ωB97M-V/SMD//B3LYP-D4 gives the oxidation of the Cd–Te bond in the CdTe cluster model Cd(OH)(H2O)2-TeH by H2O2 in aqueous solution (multistep oxidation in 1 M etchant with 3 extra explicit solvent waters) (remark: this method missed its lab check; a structure keeps a stray imaginary mode; probably too high, as this functional overestimates saddles with a long O-O bond; includes the metal's uptake of water; the metal may hold too few waters) an electronic energy of the first transition state relative to the separated reactants (Te-O forms, O-O breaks and H transfer) of 24.7 kJ/mol. r2SCAN predicts that an In atom (neighbours O at 2.07, 2.10, 2.11, 2.11 and 2.26 Å; nearest metal Ga at 2.91 Å; 2.33 Å from the defect) at an O vacancy (charge +2; the missing O was bonded to 4 In; nearest metals In at 2.3 Å, In at 2.5 Å, In at 2.6 Å, In at 2.9 Å and In at 3.2 Å) in amorphous oxide with a metal composition of In:Ga:Zn = 3:2:1 (remark: such values missed their lab check, which had only other elements; a learned potential made the glass) has a QCC C_Q for In-115 of 211 MHz and an asymmetry parameter of the nuclear quadrupole interaction of 0.77. r2SCAN+rVV10 predicts that a single Ir adatom at a B step (with a triangular microfacet) of Re(0001) has a nearest-neighbour distance to Re at the foot of the step of 2.57 Å, a qB at the foot of the step of -0.68 e and an absolute Hirshfeld spin magnetic moment at the base of the step of 0.00 μB. harmonic transition-state theory on optB88-vdW//rev-vdW-DF2 gives O transfer to the surface (MoOCl4* → MoCl4* + O*) on the Si-terminated Mo3Si(110) slab with a preadsorbed Cl layer of 7.4 atoms nm⁻² (1.35 nm² surface supercell) (remark: the same calculation in rev-vdW-DF2 missed its lab check on clean surfaces' barriers; the layer rearranges into a higher form than its reference, and a lower one may exist; may be too fast, as any rise to the separated fragments isn't counted) a log10(kf/s⁻¹) at 200 °C of -4.7, a log10(kf/s⁻¹) at 300 °C of -2.0 and a log10(kf/s⁻¹) at 400 °C of -0.1. r2SCAN+rVV10 predicts that the reaction N-H* + Ti(OiPr)4 → N-Ti(OiPr)3* + iPrOH (first ligand exchange) on NH2/H-terminated AlN(10-10) (one NH2 per surface Al, one H per surface N) (0.93 nm² surface cell) (remark: crowded by its periodic images) has a ZPVE correction to ΔE‡ referenced to the adsorbed reactants of -0.09 eV and a ZPE contribution to the barrier height measured from the separated reactants of -0.08 eV. r2SCAN predicts that an In atom (with a share of the trapped electrons; neighbours O at 2.11, 2.11 and 2.18 Å; nearest metal Zn at 2.90 Å; 1.37 Å from the defect) at an O vacancy (charge 0; the missing O was bonded to 2 In and 2 Zn; nearest metals In at 1.4 Å, Zn at 1.7 Å, In at 2.6 Å, Zn at 2.7 Å and Zn at 3.0 Å) in amorphous In-Zn oxide (In:Zn = 1:1) (remark: not checked against measurements; a learned potential made the glass; it may ionize in a larger cell; with the core hole its sign may differ) has an initial-state In 1s core-level binding energy shift relative to the In average in the defect-free film of 0.41 eV and a change in the atom's initial-state In 1s binding energy on introducing the defect of 0.34 eV. optB88-vdW//rev-vdW-DF2 predicts that the reaction CH3* → CH2* + H* on Al-terminated D023-ZrAl3(110) (remark: the same calculation in rev-vdW-DF2 missed its lab check) has a forward activation barrier from the adsorbed reactant of 1.35 eV. HSE06 on r2SCAN geometries gives an O atom (bonded to 3 In; 2.77 Å from the defect) at an O vacancy with one H 2.7 Å away (charge -1; as H on metal; the missing O was bonded to 3 In and 1 Zn; the metals nearest to the vacant site are In at 1.5 Å, In at 2.1 Å, Zn at 2.2 Å, In at 2.4 Å and In at 3.7 Å) in amorphous In-Zn oxide (In:Zn = 2:1) (remark: such values missed their lab check; a learned potential made the glass; it may ionize in a larger cell; metals trap two of the electrons, and in HSE06 such forms are almost never as stable as charge +1) a ¹⁷O quadrupolar coupling constant C_Q of 4.43 MHz. r2SCAN predicts that S trapped at a vacancy of Ti in TiAl3 (I4/mmm) (S next to 3 Ti and 9 Al, one Al atom moved from its own site to a site of Ti) has a nearest S–Ti separation of 2.38 Å, a nearest S–Al separation of 2.87 Å and an off-centre distance of sulfur from the closest ideal aluminum site (vacated) of 0.21 Å. optB88-vdW//rev-vdW-DF2 predicts that the reaction MoCp2Cl2* → Mo(cyclo[CCHCHCHCH])CpCl2* + H* on Mo(110) precovered with 24.0 B per nm² (1.75 nm² surface supercell) (remark: the same calculation in rev-vdW-DF2 missed its lab check on clean surfaces' barriers; the barrier may be too high, as the path starts above the reactants' lowest state; the search may have missed a lower arrangement of the layer; it binds differently on the clean surface; further bonds break past the saddle) has a transition-state energy relative to that on the clean surface, both referenced to the gas phase of 1.69 eV. r2SCAN+rVV10 predicts that the reaction Si-O + HBr → Si-Br + H-O of one molecule with one Si-O bond in non-crystalline HfSiO4 (a single Si–O bond of 1.61 Å picked for a low-lying TS, where the attacked Si has 4 O neighbours and the leaving O has 1 Si and 1 Hf, inclined at 109° to the bond, at the TS) (remark: a learned potential made the glass; other bonds change too; the attacked bond doesn't fully break; a higher saddle may lie on the way) has a net Bader charge of the silicon atom under attack of 3.17 e, a Bader charge on the leaving O atom of -1.45 e, a q_Bader(Br of the molecule) of -0.62 e and a QTAIM charge of the transferred H atom of 0.67 e. LAK on r2SCAN geometries predicts that a Zn atom (bonded to 4 O; 2.72 Å from the defect) at an O vacancy holding two H (charge +2; as one H on metal and a hydroxyl; the missing O was bonded to 1 In, 1 Ga and 1 Zn; nearest metals Ga at 1.7 Å, In at 2.3 Å, Zn at 2.4 Å, In at 3.3 Å and Zn at 3.4 Å) in amorphous oxide with a metal composition of In:Ga:Zn = 2:1:2 (remark: such values missed their lab check; a learned potential made the glass) has a ⁶⁷Zn quadrupole coupling constant (C_Q) of 10.5 MHz. r2SCAN+rVV10 predicts that the removal of one surface atom as AuH(g) on clean Au(100) surface after uptake of 11.9 H atoms/nm² (surface unit cell of 1.34 nm²) (remark: not checked against measurements; an upper bound) has a removal energy of the most easily removed site found, with surface species providing any ligands of 3.09 eV. HSE06 on r2SCAN geometries predicts that a Zn atom (neighbours O at 1.87, 1.87 and 1.90 Å; nearest metal Zn at 2.74 Å; 3.6 Å from the defect) at interstitial H (charge +1; as a hydroxyl; nearest metals Zn at 2.4 Å, Zn at 2.5 Å, In at 2.6 Å, In at 2.9 Å and Zn at 2.9 Å) in amorphous oxide of In and Zn in the atomic ratio 1:3 (remark: such values missed their lab check; a learned potential made the glass; includes a lasting rearrangement of the glass) has a ⁶⁷Zn quadrupole coupling constant (C_Q) of 57.4 MHz and an asymmetry parameter of the nuclear quadrupole interaction of 0.21. r2SCAN+rVV10 gives CO2 on rutile SnO2(110) with a fluorinated surface of 4.7 terminal and 4.7 bridging F per nm² (coverage 0.78 × 10¹⁴ cm⁻², molecular state) a min. nonbonded d(O···Sn), O in adsorbate, Sn in surface of 3.42 Å and a largest change in d(C–O) from the free to the adsorbed molecule of 0.004 Å. PBEsol ΔSCF on r2SCAN+rVV10 geometries predicts that a surface Zr atom (bonded to 6 O, and to N of the adsorbate; 1.4 Å below the adsorbate-free surface's top heavy atom; one of 2 alike) beside intact adsorbed benzotriazole on clean (-111)-oriented monoclinic ZrO2 surface (surface coverage 0.75 nm⁻²) (remark: its lab check passed, but had no case like this; its calibration, in a metal, may not carry over; less sure for a transition metal in a compound) has a Zr 3d5/2 core-level binding energy (CLBE, from the surface's pre-adsorption vacuum level, aligned to one measured peak) of 186.48 eV.